With LAK with a full core hole on r2SCAN geometries, we obtain for an O atom (neighbours Ga at 1.85 Å (which has 4 O), Ga at 1.86 Å (5 O), In at 2.23 Å (6 O)) in amorphous InGaZnO_x (In/Ga/Zn molar ratio 1/2/1) (defect-free, quenched sample 1, 1 eV broadening, energy scale calibrated to ZnO's measured peak) (remark: not checked against measurements; a learned potential made the glass) a peak cross-section of the O K-edge absorption (1st of 2 peaks) of 0.92 Mb and a peak cross-section of the O K-edge absorption (2nd of 2 peaks) of 1.00 Mb.
With rev-vdW-DF2, we obtain for solid In(C7H14NOS)3 (C7H14NOS has SMILES CC(C)N(C(=O)[S-])C(C)C) (molecular crystal, space group P-1, 2 formula units per primitive cell) (remark: this method missed its lab check on differences between like compounds; melting and decomposition are ignored; this method overstates metal-organics' vapor pressures, on average over tenfold; a very soft mode may overstate the entropy and pressure; this functional's sublimation energies depend on the pseudopotentials) a log10 of the vapor pressure in Pa (25 °C) of -11.9, a log10 of the vapor pressure in Pa (200 °C) of 0.4, a log10 of the vapor pressure in Pa (250 °C) of 2.4, a log10 of the vapor pressure in Pa (300 °C) of 4.0 and a sublimation temperature at a vapor pressure of 1 Torr of 516 K.
With r2SCAN, we obtain for C at the Ir(111)/TaN(0001) coincidence interface with Ta-terminated WC-type TaN (most stable site, one solute atom per 1.02 nm², matched at 16:13 surface cells, rotated by 13.9°, TaN strained by 2.7% and 2.7%) (remark: an idealized interface, with no sites tried inside the TaN) a shortest C-Ir distance from the solute of 2.06 Å, a shortest C-Ta distance from the solute of 2.22 Å, a Bader charge of the C solute of -1.22 e and a Voronoi volume of the C solute of 10.5 Å³.
Calculations on the reaction Si-O + H2O → Si-OH + H-O of one molecule with one Si-O bond in organosilicate glass (SiCOH) with CH3/Si = 1/3 (Si₃₀C₁₀O₅₅H₃₀ model) (at one 1.62 Å bond picked as typical, with the attacked Si bonded to 4 O, and the leaving O to 2 Si at an angle of 132° to the bond, with the molecule beside it, before it reacts) with r2SCAN+rVV10 (remark: the glass is a bond-switching model) yield a distance from the attacked Si to the leaving O of 1.62 Å, a distance from the attacked Si to the molecule's O of 4.03 Å, a distance from the molecule's O to the transferred H of 0.97 Å and a distance from the leaving O to the transferred H of 2.48 Å.
With HSE06 on r2SCAN geometries, we obtain for a Ga atom (bonded to 4 O; 3.83 Å from the defect) at an O vacancy holding two H (charge 0; as two H on metals; the missing O was bonded to 3 Zn; nearest metals Zn at 1.6 Å, Zn at 2.1 Å, Zn at 2.3 Å, Zn at 3.1 Å and In at 3.7 Å) in amorphous InGaZnO₄ cooled from the melt at 270 K/ps (remark: such values missed their lab check; a learned potential made the glass) a quadrupole coupling C_Q of ⁷¹Ga of 12.3 MHz.
With harmonic transition-state theory on RPBE//rev-vdW-DF2, we obtain for the reaction CCHCHCO* → CHCHC* + CO* on Ir(211) a log10 of the forward rate constant in s⁻¹ (200 °C) of 9.3, a log10 of the forward rate constant in s⁻¹ (300 °C) of 10.0, a log10 of the forward rate constant in s⁻¹ (400 °C) of 10.6 and a log10 of the backward rate constant in s⁻¹ (300 °C, per site at unit coverages) of -2.2.
Calculations on an O atom (bonded to 4 In; 3.13 Å from the defect) at interstitial H (charge -1; as H on metal; nearest metals In at 2.0 Å, In at 2.0 Å, In at 2.7 Å, In at 3.1 Å and In at 3.2 Å) in amorphous In-Zn oxide (In:Zn = 5:1) with r2SCAN (remark: not checked against measurements; a learned potential made the glass; usually not the lowest form at this charge; includes a lasting rearrangement of the glass; without the cell's charged background, about 0.2 eV higher per unit of positive charge; with the core hole its sign may differ) yield an initial-state O 1s binding-energy shift (relative to its element's mean in the defect-free film) of 0.35 eV and an initial-state O 1s binding-energy shift (relative to the same atom without the defect) of -0.05 eV.
With HSE06-D3(BJ)//r2SCAN+rVV10 with a CCSD(T) cluster correction, we obtain for the etch step (*O)2SiCl2 + HF(g) → (*O)SiCl2F + *OH (HF breaking the Si-O back bond; once the site has reacted with 1 HCl) on α-cristobalite SiO₂(101) slab terminated by 4.9 single Si–OH groups per nm² of surface (1.63 nm² cell) (remark: r2SCAN+rVV10 missed its lab check on barriers) an activation barrier (from the adsorbed state) of 1.86 eV, a transition-state energy (relative to the separated reactants) of 1.27 eV and a reverse barrier of 1.19 eV.